Calculated properties

## Sc5Ag4Zn in #123, (101)-oriented surface, film 13.2 angstroms in thickness
r2SCAN+D3(BJ)-ATM results
γ_surf: 1.7 J/m2

## ordered PbSe0.5Te0.5 in #31, (100)-oriented surface, film 11.4 angstroms in thickness
HSE06 results
γ_surf: 0.3 J/m2

## double perovskite MgLa2GeO6, substitutional In on the Ge site, 1-in-4 replacement
TASK results
net spin magnetic moment per cell: 1 μ_B
maximum local spin moment: 0.068 μ_B

## ordered Hf2In0.5Ga0.5N in #187
r²SCAN results
ΔH_f: -1.2 eV per atom

## MgYSn2 in #123, substitutional Li on the Mg site, 1-in-8 replacement
optB86b-vdW results
remark: doubtful: it includes the strain energy of another functional's geometry
ΔE_sub: -0.3 eV

## YPd2Ga, (100) film, about 7 Å thick, with Si for the outermost Ga
HSE06 results
computed E_g: 0.0 eV

## KLaZrSnO6 in #82
TPSS results
remark: doubtful: it includes the strain energy of another functional's geometry
mixing energy relative to KLaSn2O6 and KLaZr2O6 in the I-42m structure: -13.98 meV per atom

## BaSrY2O5 in #8
PBEsol results
computed E_g: 3.2 eV

## CsNaPH in #156, substitutional Mg on the Na site, 1-in-9 replacement
DD-r2SCANH results
computed maximum bandgap in the neighbourhood of the Fermi energy: 1.013 eV
computed ε(lowest unoccupied) − ε(highest occupied): 0.994 eV
net spin magnetic moment per cell: 1 μ_B

## Y4CoGa3 in #25, neutral Co antisite on the Ga site (site 2 of 3), 32-atom supercell
HSE06 results
electronic density of states near the Fermi level (within about 0.4 eV): 0.734 states/eV per atom

## Hf2V2C3 in #12, substitutional Zr on the Hf site, 1-in-10 replacement
r²SCAN results
a-axis length: 10.72 Å
lattice constant b: 3.153 Å
unit-cell parameter c: 5.263 Å
average nearest-neighbor distance at the 5-coordinate dopant site: 2.311 Å
ΔV/V (per-atom volumes): 0.292 %

## Y4Sc3InN8 in Imm2
r2SCAN+D3(BJ)-ATM results
computed maximum bandgap in the neighbourhood of the Fermi energy: 0.687 eV
computed ε(lowest unoccupied) − ε(highest occupied): 0.687 eV

## CrGeO4 in #109
HSEsol results
maximum local spin moment: 1.881 μ_B

## cotunnite-type MnF2 in Pnma, (001) surface, 13.7 Å film
vdW-DF2 results
remark: not the ground state; doubtful: the cells may differ in a second way, such as a distortion that only some of them made, so their differences needn't come from the stated change
computed E_g: 1.7 eV
measured: bulk MnF2 (rutile, P42/mnm): band gap = 9.0 eV

## ordered Hf0.75Ti0.25TaCr in #10
r²SCAN results
ρ: 12.62 g/cm3
average nearest-neighbor distance: 2.654 Å
a-axis length: 5.596 Å
lattice constant b: 4.970 Å
unit-cell parameter c: 7.167 Å
interaxial angle β in the conventional cell: 90.21 deg

## Mn2FeSn in F-43m
PBEsol results
remark: doubtful
computed E_g: 0.0 eV

## Ta4MoS3Se7 in Cm, I substituting for S (site 3 of 3), 1 in 9
r2SCAN+D3(BJ) results
a-axis length: 5.869 Å
lattice constant b: 3.388 Å
unit-cell parameter c: 32.06 Å
average nearest-neighbor distance at the 3-coordinate dopant site: 2.829 Å
ΔV/V (per-atom volumes): 1.652 %

## ordered Sn0.5Ge0.5SSe in #11, isolated sheet, 1 monolayer
rVV10 results
remark: doubtful
effective mass of electrons: 0.38 m_e

## Sr2CaAg6, (10-10) surface slab, ~7 Å thick ({11-20} of the parent hexagonal lattice)
HSEsol results
remark: doubtful: the k-mesh, or the interpolation on it, may be too coarse
electronic density of states near the Fermi level (within about 0.2 eV): 0.250 states/eV per atom

## B1 yttrium nitride, substitutional Cr on the Y site, 1-in-16 replacement
PBEsol results
ΔE_sub: 4.1 eV

## FeZn2 in Cmcm, (001) surface, 4.2 Å film
HISS results
WF: 4.5 eV

## HfPtS2Se2 in #164, substitutional Br on the Se site, 1-in-8 replacement
r2SCAN+rVV10 results
a-axis length: 3.661 Å
unit-cell parameter c: 11.55 Å
average nearest-neighbor distance at the 3-coordinate dopant site: 2.650 Å
ΔV/V (per-atom volumes): -0.191 %

## HfZrRuRh in F-43m, neutral Hf-on-Zr antisite, 32-atom cell, from the pure elements
HSE06 results
remark: doubtful: it includes the strain energy of another functional's geometry
energy of formation: -0.2 eV

## ordered Hf0.4Zr0.6S1.4Se0.6, isolated sheet
HSE06 results
ionization potential: 6.5 eV

## Cr2Pd2C in #166
MACE-MPA-0 (machine-learned potential) results
Voigt–Reuss–Hill shear modulus: 67.71 GPa
Young's modulus E in the Hill approximation: 178.2 GPa
second-order elastic constant C11: 243.4 GPa
second-order elastic constant C12: 97.88 GPa
second-order elastic constant C13: 113.5 GPa
second-order elastic constant C33: 342.2 GPa

## La4NiGa3 in #25
PBEsol results
electronic density of states near the Fermi level (within about 0.4 eV): 1.019 states/eV per atom

## ordered Cd0.25Hg0.5Zn0.25Te in #111
r2SCAN50 results
computed maximum bandgap in the neighbourhood of the Fermi energy: 3.180 eV
computed ε(lowest unoccupied) − ε(highest occupied): 3.180 eV

## V2Se3 in #2, (100)-oriented surface, film 12.3 angstroms in thickness
PBEsol results
remark: not the ground state; doubtful
γ_surf: 1.0 J/m2

## ordered Ga0.6Al0.4As0.6Sb0.4 in #8, (010)-oriented surface, film 8.3 angstroms in thickness
HISS+SOC results
computed E_g (direct): 1.853 eV

## L21 TaCo2Ga, (110)-oriented surface, film 6.2 angstroms in thickness
HSE06 results
remark: doubtful
maximum local spin moment: 1.594 μ_B

## IrRhNi2Al4 in #123, (110)-oriented surface, film 6.2 angstroms in thickness
HSE06 results
remark: doubtful: it includes the strain energy of another functional's geometry
γ_surf: 1.9 J/m2

## Mg2VO4 in #227, substitutional Ta on the Mg site, 1-in-8 replacement
LDA+U results
electronic density of states near the Fermi level (within about 0.4 eV): 0.114 states/eV per atom
spin polarization near E_F: 100 %
net spin magnetic moment per cell: 7 μ_B
maximum local spin moment: 1.840 μ_B